First-principles data

With GGA-PBEsol, we obtain for HgPt2Se3 [P-3m1, No. 164] an energy of formation of -0.37 eV/atom.